According to PBEsol+D3(BJ), the (010) surface of CuAlSTe (space group #9) (4.0 Å film) has a calculated minimum direct band gap of 2.179 eV.